Calculated properties

Calculations on a Zr atom (in C11H24N3Zr; bonded to 3 N and 5 C, and to O of the surface) of reacted ZrCp(NMe2)3 (turned into C11H24N3Zr (with H from the slab, on O)) on amorphous SiO2 with a surface OH density of 4.1 nm⁻² (surface concentration Γ = 0.69 nm⁻²) with r2SCAN ΔSCF on r2SCAN+rVV10 geometries (remark: its lab check passed, but had no case like this; one small patch, and a learned potential made the glass; the surface is metastable, as it has a lower form; its calibration, in a metal, may not carry over; other products may be lower; less sure for a transition metal in a compound) yield a Zr 3d5/2 BE (vs. E_vac of the adsorbate-free surface, one-point calibration to experiment) of 185.95 eV. Calculations on Pca2₁ ZrO2 with 6.25% Cd on cation sites, compensated by vacancies on 3.12% of O sites (σ = 0, Zr30Cd2O62 SQS (one configuration), lowest path found for P reversal of 32 f.u., no constraint on the path) with HSE06 on r2SCAN+rVV10 geometries (remark: not checked against measurements) yield a switching barrier E_b of 36.2 meV per formula unit. With r2SCAN ΔSCF on r2SCAN+rVV10 geometries, we obtain for a C atom (bonded to 3 H and O) of intact adsorbed SiMe3(OMe) on p(2×1)-O/Mo(110) (0.5 ML, threefold hollow) (surface concentration Γ = 0.89 nm⁻²) (remark: not checked against measurements; at best metastable, as a reacted form is lower) a core-level C 1s binding-energy shift (relative to C bonded to 3 H and O in gaseous SiMe3(OMe), after adding the adsorbate-free surface's work function) of -0.86 eV, an initial-state part of the C 1s shift (relative to C bonded to 3 H and O in gaseous SiMe3(OMe), after adding the adsorbate-free surface's work function) of 1.66 eV and a final-state (screening) part of the C 1s shift (relative to C bonded to 3 H and O in gaseous SiMe3(OMe), after adding the adsorbate-free surface's work function) of -2.52 eV. Calculations on the gas-phase dissociation BMeCl → BCl + CH3 with CCSD(T)//ωB97X-D3(BJ) (remark: not checked against measurements) yield a BDE at 0 K of 2.60 eV. With TASK on r2SCAN geometries, we obtain for antimony-doped germanium (Fd-3m) with a substitutional dopant concentration of 6.8×10²⁰ cm⁻³ (1.56 at.%) (periodically doped with neutral impurities, r2SCAN cell parameters from before doping, excluding SOC, CB edge read at the L point) (remark: the same calculation in HSE06 missed its lab check; the band edge that is followed isn't the host's outermost in this method) a calculated energy gap change of the dopant-free host with an equal number of excess electrons in a homogeneous neutralizing background of -0.012 eV. With r2SCAN+rVV10, we obtain for one Nb adatom on free-standing monolayer h-BN with a tetravacancy (one N and its three neighbours removed) with O substituted at all 6 rim sites (where the adatom comes to rest) (remark: this method missed its lab check) a vertical distance from the sheet midplane of 1.96 Å. Calculations on Ga-O bond breaking by H2O2(aq), without O-O scission, in Ga2O3 modeled as a Ga(OH)F(H2O)-OGa(OH)2(H2O) cluster (pathway with the entering group first bound to the metal, at 1 M etchant with 3 more explicit waters) with LC-ωPBE-D3(BJ)/SMD//B3LYP-D4 (remark: this method missed its lab check; the change with temperature is unreliable; the metal has fewer neighbors than in many solids, so may react far more easily than its film; the metal may hold too few waters; ωB97M-V's barriers on metals are below measured ones; forms with a further bridge, which can be much lower, were left out) yield a log₁₀(k_TST/s⁻¹) per bond (80 °C, [etchant] = 1 M) of 3.8. With HSE06 on r2SCAN geometries, we obtain for an O atom (bonded to 2 Ga and 1 Zn; 2.05 Å from the defect) at an O vacancy (charge +2; the missing O was bonded to 1 In, 2 Ga and 1 Zn; nearest metals Ga at 1.9 Å, Ga at 2.2 Å, Zn at 2.3 Å, In at 2.7 Å and Ga at 3.0 Å) in amorphous oxide with a metal composition of In:Ga:Zn = 2:3:1 (remark: such values missed their lab check; a learned potential made the glass; the sign means little, as η is near 1) a ¹⁷O QCC (C_Q) of 4.96 MHz. Calculations on Mg(EtCp)2 adsorbed on hydroxylated α-Al2O3(0001), with 15.3 bridging OH per nm² (molecular adsorption, coverage 0.73 nm⁻²) with rev-vdW-DF2//r2SCAN+rVV10 (remark: not checked against measurements; partly dissociated, with a bond stretched by over 18%) yield an E_slab+ads − E_slab − E_ads,free of -1.13 eV. With DD-r2SCAN, we obtain for an Y_Al center in wurtzite aluminum nitride (lowest-energy structure taken separately for each charge) (remark: not checked against measurements) a defect relaxation volume for q = 0 of 12.6 Å³, a strain derivative of the formation energy in charge state 0 under tensile biaxial strain in the (001) plane of -309 meV/% and a strain coefficient of the formation energy for uniaxial stress along [100], tension positive, charge state q = 0 of -110 meV/%. With r2SCAN + SOC + Boltzmann transport with a constant relaxation time, we obtain for Pt13In9 [C2/m] (r²SCAN geometry, b < c < a setting) (remark: the same calculation in r2SCAN missed its lab check on Hall coefficients for a constant mean free path; the mean Hall coefficient's sign depends on the scattering that is assumed) an ordinary Hall coefficient R_0 in the weak-field limit at 295 K, averaged over directions (negative for electron-like carriers) of 0.838 ×10⁻¹⁰ m³/C. With LAK on r2SCAN geometries, we obtain for an O atom (bonded to 3 Ga at 1.83 to 1.99 Å) (the highest in coupling of 3 such) in amorphous Ga2O3 (a-Ga2O3) (quenched structure 2, no defects) (remark: such values missed their lab check; a learned potential made the glass) a ¹⁷O QCC (C_Q) of 6.61 MHz. With r2SCAN + Boltzmann transport with a constant mean free path, we obtain for ZrBi [Cmcm] (r2SCAN-optimized geometry with lattice parameters a < b < c) (remark: this method missed its lab check) an ordinary Hall effect (OHE) coefficient in a weak a-axis magnetic field at 295 K (negative for electrons) of -0.342 ×10⁻¹⁰ m³/C, a 295 K ordinary Hall coeff. (low field, B along b, − for electrons, + for holes) of 6.42 ×10⁻¹⁰ m³/C, a low-field ordinary Hall coefficient R_H at 295 K for B ∥ c of 8.38 ×10⁻¹⁰ m³/C and an ordinary Hall coefficient R_0 in the weak-field limit at 295 K, averaged over directions (negative for electron-like carriers) of 4.82 ×10⁻¹⁰ m³/C. With LAK on r2SCAN geometries, we obtain for an O atom (bonded to 1 In, 1 Ga and 1 Zn; 2.91 Å from the defect) at interstitial H (charge -1; as H on metal; nearest metals In at 1.8 Å, In at 2.2 Å, Ga at 2.9 Å, In at 3.0 Å and Zn at 3.7 Å) in amorphous In-Ga-Zn oxide (In:Ga:Zn = 3:1:1) (remark: such values missed their lab check; a learned potential made the glass; usually not the lowest form at this charge; includes a lasting rearrangement of the glass; the sign means little, as η is near 1) a ¹⁷O QCC (C_Q) of 3.97 MHz. With r2SCAN-D4//ωB97X-D3(BJ), we obtain for gaseous WS (name: tungsten monosulfide) (remark: not checked against measurements; a ground state's spin is unsure) an electron affinity (vertical) of 1.59 eV, an EA (adiabatic) of 1.72 eV and a vertical electron detachment energy of the anion of 1.80 eV. With HSE06 on r2SCAN geometries, we obtain for a Zn atom (bonded to 5 O; 3.41 Å from the defect) at an O vacancy (charge +2; the missing O was bonded to 1 In, 1 Ga and 2 Zn; nearest metals In at 2.3 Å, Zn at 2.4 Å, Zn at 2.5 Å, Ga at 2.8 Å and Zn at 3.4 Å) in amorphous InGaZnO4 of low density (5.24 g/cm³) (remark: such values missed their lab check; a learned potential made the glass; the sign means little, as η is near 1) a ⁶⁷Zn quadrupolar coupling constant C_Q of 18.0 MHz. Calculations on the reaction Hf-N + H2O → Hf-OH + H-N of one molecule with one Hf-N bond in non-crystalline Hf2Si2O5N2 (for a single site chosen for its low-energy transition state, bond length 2.01 Å, the Hf under attack bound to 3 O and 2 N and the departing N to 4 Hf, Hf–N–Hf angles to the bond 96°, 103° and 151°) with transition-state theory on r2SCAN+rVV10 (remark: not checked against measurements; a learned potential made the glass; other bonds change too; may be several orders of magnitude too high; the search is unsure in glasses with a metal; the attacked bond doesn't fully break; no tunnelling or back reaction) yield a log10(k/s⁻¹) at 25 °C, with the molecule already next to the bond of 11.9 and a reaction rate per bond at 25 °C in equilibrium with a gas reservoir at 1 bar (log10 of the value in s⁻¹) of 11.9. Calculations on a Si dangling bond (backed by three Si, a model of the Pb1 centre) with added F near the interface of SiO2/Si(001) (0.7 Å on the silicon side of interface no. 2) with DFT-r2SCAN (remark: one site in one model; the site was built around H, so may be tight; a lower structure may be missing; not checked against measurements) yield a passivation energy relative to F2 molecules (negative if exothermic) with the Fermi level at Si midgap of -4.91 eV and an energy of the passivation reaction consuming HF and liberating 1/2 H2, for a Fermi level in the middle of the Si gap (negative values exothermic) of -2.09 eV. Calculations on the reaction Hf(NMe2)4 → Hf(NMe2)3* + NMe2* (Hf(NMe2)4 = tetrakis(dimethylamido)hafnium) at a full inhibitor layer of butanethiol (bound by BuSH → C4H9S* + ½ H2; 6.1 per nm²) on clean Co(0001) surface (1.47 nm² periodic slab, gas held at 10 Pa) with transition-state theory on r2SCAN+rVV10 (remark: not checked against measurements; a structure isn't fully relaxed; a surface atom is drawn up, over an unknown barrier; an inhibitor lifts off the surface, over an unknown barrier; from a constrained structure, not a true saddle; includes a rearrangement of the surface; the inhibitors move aside, over an unknown barrier; with estimated vibrations) yield an Arrhenius activation energy referenced to the adsorbed state at 250 °C of 4.46 eV, a base-10 logarithm of the Arrhenius A factor for reaction from the adsorbed precursor state in s⁻¹ at 250 °C of 9.9, a log10 of the surface reaction rate constant relative to the adsorbed state, k in s⁻¹, T = 250 °C of -33.1 and a log10 of the reactive sticking probability at 250 °C of -48.3. With PBEsol on HSE06 geometries, we obtain for a W_i center in 4H-silicon carbide (4H polytype, charge +1, spin 1/2, about C3v symmetry, nucleus: W with 6 C at 2.19 to 2.31 Å and 6 Si at 2.21 to 2.55 Å, part of the defect and with the most spin) (remark: transition-metal guests' couplings missed their lab check; the orbital term is left out, and may be large; the isotropic part lacks core polarization) an axial hyperfine parameter b for ¹⁸³W (with A∥ = a + 2b) of 16.8 MHz. With ωB97X-D3(BJ), we obtain for the transition state of the gas-phase reaction HfCl4 + B(OH)(OSiH3)2 → Hf(OB(OSiH3)2)Cl3 + HCl (singlet path; second reactant: a molecular model of boron's hydroxyl; surface modeled: silica) (remark: another of the model's groups binds in the highest saddle, which may lie too low) a r_Hf–Cl (breaking bond) of 2.71 Å, a MBO(Hf–Cl) for the breaking bond of 0.46, a r_H–O (breaking bond) of 1.39 Å, a MBO(H–O) for the breaking bond of 0.22, a r(Hf–O) for the bond being formed of 2.17 Å and a Mayer bond order of the forming Hf-O bond of 0.59. Calculations on layered hexagonal AlN constrained to remain unbuckled with In/(total cations) = 8.33% and the dopants filling entire cation rows along the c direction (supercell of Al44In4N48, σ_ij = 0 for all components) with DFT-r2SCAN (remark: not checked against measurements) yield a unit-cell parameter a of 3.324 Å and a unit-cell parameter c of 4.250 Å. Calculations on an ordered monolayer of the alkyne C6H10 (R-C≡CH → RCC* + ½ H2, R = butyl) on pristine TiN(100) (coverage 3.2 molecules nm⁻², 2 per surface cell) with BEEF-vdW on rev-vdW-DF2 geometries (remark: this kind of calculation missed its lab check; such changes were mostly too negative) yield an overlayer-induced change in work function ΔW of 0.87 eV. Calculations on the reaction P-O + HF → P-F + H-O of one molecule with one P-O bond in BPSG oxide with atomic ratios B/Si = 3/14 and P/Si = 2/14 (simulation cell Si28B6P4O75) (at one 1.57 Å bond picked for a low transition state and for a low product, with the attacked P bonded to 4 O, and the leaving O to 1 P and 1 Si at an angle of 151° to the bond) with r2SCAN+rVV10 (remark: this method missed its lab check on reaction energies; the glass is a bond-switching model) yield an overall reaction energy from the free gas molecule and guest-free glass to the product (negative if downhill) of -0.76 eV. With ωB97M-V//ωB97X-D3(BJ), we obtain for the gas-phase electron-impact dissociative ionization e + AlF(NH2)2 → Al(NH2)2⁺ + F + 2e (remark: not checked against measurements) a reaction threshold energy from thermochemistry at 0 K of 13.42 eV. With B3LYP-D4/C-PCM with no outer waters, we obtain for aqueous [RuF2(H2O)4] (octahedral, singlet) a highest vibrational wavenumber in the harmonic approximation of 3798 cm⁻¹. Calculations on H2O adsorbed on a full inhibitor layer of butylphosphonic acid (bound by BuPO3H2 + OH* → PC4H10O3* + H2O; 4.5 per nm²) on hydroxylated monoclinic ZrO2(-111), with 4.5 bridging OH per nm² (1.33 nm² cell) with r2SCAN+rVV10 (remark: this method missed its lab check on layers' densities and losses; the reference surface relaxed to a lower form) yield an E_ads of the molecule (negative = bound) of -0.43 eV. Calculations on a C_i center in zinc-blende Si0.5Ge0.5 (an ordered alloy, charge -1, spin 1/2, about Cs symmetry, nucleus: Ge with 4 Si at 2.42 to 2.51 Å, 3.45 Å from the atom with the most spin) with r2SCAN on HSE06 geometries (remark: the isotropic part lacks core polarization) yield an isotropic hyperfine coupling A_iso of the ⁷³Ge nucleus of -37.5 MHz and a uniaxial part (A∥ − A_iso)/2 of the Ge-73 hyperfine tensor of 1.22 MHz. Calculations on brookite TiO2 with 1 Al for Ti and 1 Cl for O in 8 formula units (lowest in energy of the arrangements tried, cell shape and volume relaxed) with DFT-PBEsol (remark: the same calculation in r2SCAN+rVV10 missed its lab check; these methods wrongly put other TiO2 phases below rutile; the brookite cell's phonons weren't tested) yield a total energy referenced to the rutile polymorph of -37.0 meV per formula unit. With CCSD(T)//PBE0-D3(BJ), we obtain for the gas-phase reaction SnBr4 + NH3 → SnBr3(NH2) + HBr (remark: not checked against measurements; the saddle lies below the separated products; the barrier from the reactants' complex may be much higher) a Δ‡H (one step, 298 K, from separated reactants) of 71.1 kJ mol⁻¹. With ωB97M-V/SMD//B3LYP-D4, we obtain for the splitting of the germanium model compound Ge(GeH3)(OH)2-GeH3 at the Ge-Ge bond by the NH2O⁻ anion in water (extra explicit waters: 3, etchant: 1 M, mechanism: associative) (remark: this method missed its lab check; no saddle was found, so a constrained structure stands in for it) an electronic energy of the first saddle point (Ge–O bond formation) measured from the separated reactants of -41.4 kJ mol⁻¹. Calculations on gaseous Si(O)H2 (name: dihydridooxosilicon) with ωB97M-V//ωB97X-D3(BJ) yield an O 2p contribution to the hole orbital after ionisation without geometry relaxation of 82 %, a H 1s contribution to the hole orbital after ionisation without geometry relaxation of 16 % and a root-mean-square orbital radius r_rms of the electron removed by vertical ionization of 1.3 Å.